hydroxylated monoclinic ZrO₂ (1̄11) facet with 4.5 μ-OH groups per nm², surface Zr atom (bonded to 6 O, and to Cl of the adsorbate; 1.2 Å below the adsorbate-free surface's top heavy atom) beside reacted SiH2Cl2 (split into SiH2 (on O) and 2 × Cl (on Zr)), coverage 0.75 per nm² / r²SCAN ΔSCF on r²SCAN+rVV10 geometries (remark: its lab check passed, but had no case like this; other products may be lower; less sure for a transition metal in a compound) / core-level Zr 3d5/2 binding-energy shift (relative to the substrate's own line) 0.19 eV / initial-state part of the Zr 3d5/2 shift (relative to the substrate's own line) 0.13 eV / final-state (screening) part of the Zr 3d5/2 shift (relative to the substrate's own line) 0.06 eV